DFT results

Within PBEsol, Hf3ZrCN2 (space group I4mm) is found to have an electronic density of states near the Fermi level (within about 0.2 eV) of 0.487 states/eV per atom, a shear modulus (VRH average) of 120.6 GPa, an E_VRH of 306.8 GPa, a c11 of 416.0 GPa, a c12 of 156.2 GPa and a c13 of 123.0 GPa.
BaSr₂CaSe₄ (space group #10) was studied in r2SCAN, where its cell volume per atom equals 31.2 Å3/atom.